Calculated properties

Task: estimate the ωB97M-V/SMD//B3LYP-D4 result for the aqueous cleavage of the Si-O bond of Si(C(CH3)3)(OH)2-OSiH3 (a cluster model of a low-k film or a silane's monolayer) by F⁻ (3 further explicit waters, etchant at 1 mol/L, associative path) (remark: this method missed its lab check).
Answer: G_rel of the reactant complex (RC) at 25 °C, with the infinitely separated reactants set to zero 20.1 kJ/mol, free energy of the Si–F bond-forming transition state TS1 relative to the isolated reactants at 25 °C 66.7 kJ/mol, G_rel of the intermediate (adduct, 25 °C, separated reactants as reference) 48.9 kJ/mol, ΔG of TS2 vs. separated reactants (Si–O cleavage, 25 °C) 83.3 kJ/mol and relative free energy of the product complex (PC) at 25 °C, with the sum of the isolated reactants set to zero 37.1 kJ/mol

Q: What does ωB97M-V/C-PCM//B3LYP-D4 give for the aqueous cleavage of the B-O bond of B(OH)2-OB(OH)2 (a cluster model of B2O3) by F⁻ (3 further explicit waters, etchant at 1 mol/L, associative path) (remark: this method missed its lab check)?
A: The G_rel of the reactant complex (RC) at 25 °C, with the infinitely separated reactants set to zero is 3.3 kJ/mol, the free energy of the B–F bond-forming transition state TS1 relative to the isolated reactants at 25 °C is 30.2 kJ/mol, the G_rel of the intermediate (adduct, 25 °C, separated reactants as reference) is -3.2 kJ/mol, the ΔG of TS2 vs. separated reactants (B–O cleavage, 25 °C) is 64.1 kJ/mol and the relative free energy of the product complex (PC) at 25 °C, with the sum of the isolated reactants set to zero is -0.2 kJ/mol.

Task: estimate the PBE0-D3(BJ)/SMD//B3LYP-D4 result for aqueous-phase water attack on the phosphosilicate glass (PSG) model cluster PO(OH)2-OSi(OH)3 with rupture of the P–O bond (3 further explicit waters, in pure water, associative path) (remark: this method missed its lab check).
Answer: G_rel of the reactant complex (RC) at 25 °C, with the infinitely separated reactants set to zero -33.6 kJ/mol, first transition-state free energy with respect to infinitely separated reactants (phosphorus–oxygen bond formation and hydrogen transfer, 25 °C) 105.6 kJ/mol, G(first intermediate, adduct) − G(separated reactants) at 25 °C 100.6 kJ/mol, Gibbs energy ΔG of the 2nd intermediate (addition complex) relative to the infinitely separated reactants at 25 °C 73.3 kJ/mol, ΔG‡ for P-O cleavage with H transfer via TS3 measured from the separated reactants at 25 °C 100.8 kJ/mol and relative free energy of the product complex (PC) at 25 °C, with the sum of the isolated reactants set to zero -13.2 kJ/mol

Task: estimate the ωB97M-V/C-PCM//B3LYP-D4 result for the aqueous oxidation of the Si-Si bond of Si(OH)F2-SiH3 (a cluster model of silicon) by peracetic acid (3 further explicit waters, etchant at 1 mol/L, multistep oxidation) (remark: this method missed its lab check).
Answer: G_rel of the reactant complex (RC) at 25 °C, with the infinitely separated reactants set to zero 17.4 kJ/mol, first transition-state free energy with respect to infinitely separated reactants (silicon–oxygen bond formation and hydrogen transfer, 25 °C) 57.1 kJ/mol, G_rel of the intermediate (adduct, 25 °C, separated reactants as reference) 49.2 kJ/mol, G(TS2) − G(separated reactants) at 25 °C (TS2: Si–O formation, Si–Si and O–O cleavage) 68.0 kJ/mol and relative free energy of the product complex (PC) at 25 °C, with the sum of the isolated reactants set to zero -523.9 kJ/mol

Task: estimate the ωB97M-V/C-PCM//B3LYP-D4 result for the solution-phase oxidation by HO2⁻ of the Si–Si linkage in SiF3–Si(SiH3)3 (a cluster mimicking silicon, with water as solvent) (3 further explicit waters, etchant at 1 mol/L, multistep oxidation) (remark: this method missed its lab check).
Answer: G_rel of the reactant complex (RC) at 25 °C, with the infinitely separated reactants set to zero 22.6 kJ/mol, G_rel of the intermediate (adduct, 25 °C, separated reactants as reference) -65.2 kJ/mol, Gibbs energy of the second transition state relative to the separated reactants (2 Si-O bonds form, Si-Si breaks, O-O breaks and 2 H transfers, 25 °C) -27.7 kJ/mol and relative free energy of the product complex (PC) at 25 °C, with the sum of the isolated reactants set to zero -581.5 kJ/mol

Task: estimate the r2SCAN-D4/SMD//B3LYP-D4 result for the reaction in which peracetic acid oxidizes the Si–Sn bond of the SiGeSn model cluster SiH2(OH)–SnH3 in water (3 further explicit waters, etchant at 1 mol/L, multistep oxidation) (remark: this method missed its lab check).
Answer: G_rel of the reactant complex (RC) at 25 °C, with the infinitely separated reactants set to zero 13.2 kJ/mol, G(TS1) − ΣG(isolated reactants) at 25 °C (Si–O bond formation and 2 H transfers) 47.1 kJ/mol, G_rel of the intermediate (adduct, 25 °C, separated reactants as reference) 43.6 kJ/mol, Gibbs free energy change from the free reactants to the second transition state (Sn–O bond forms as the Si–Sn and O–O bonds break and hydrogen is transferred) at 25 °C 48.6 kJ/mol and relative free energy of the product complex (PC) at 25 °C, with the sum of the isolated reactants set to zero -438.8 kJ/mol

Task: estimate the r2SCAN-D4/SMD//B3LYP-D4 result for aqueous Hf–N bond cleavage by H2O2 (O–O bond intact) in the Hf(OH)3-NHHf(OH)3 cluster model of an oxidized hafnium nitride surface (3 further explicit waters, etchant at 1 mol/L, a path on which the metal first binds the new group) (remark: this method missed its lab check; includes the metal's uptake of water; the metal may hold too few waters; forms with a further bridge, which can be much lower, were left out).
Answer: G_rel of the reactant complex (RC) at 25 °C, with the infinitely separated reactants set to zero -159.5 kJ/mol, first transition-state free energy with respect to infinitely separated reactants (hafnium–oxygen bond formation and hydrogen transfer, 25 °C) -98.6 kJ/mol, Gibbs free energy of the first intermediate (bond intact, new non-water ligand on the metal) relative to the separated reactants at 25 °C -174.8 kJ/mol, second-intermediate free energy referenced to the free reactants (bond not yet broken, entering group other than water bonded to the metal, 25 °C) -171.5 kJ/mol and relative free energy of the product complex (PC) at 25 °C, with the sum of the isolated reactants set to zero -243.1 kJ/mol

Q: What does PBE0-D3(BJ)/SMD//B3LYP-D4 give for the aqueous cleavage of the Al-O bond of Al(OH)2(H2O)-OAl(OH)2(H2O) (a cluster model of Al2O3) by water (helped by NH3) (3 further explicit waters, etchant at 1 mol/L, hydrolysis) (remark: this method missed its lab check; includes the metal's uptake of water; the metal may hold too few waters; forms with a further bridge, which can be much lower, were left out)?
A: The G_rel of the reactant complex (RC) at 25 °C, with the infinitely separated reactants set to zero is -43.5 kJ/mol, the relative Gibbs free energy of the Al–O cleavage TS at 25 °C (separated reactants = 0) is -1.0 kJ/mol and the relative free energy of the product complex (PC) at 25 °C, with the sum of the isolated reactants set to zero is -28.2 kJ/mol.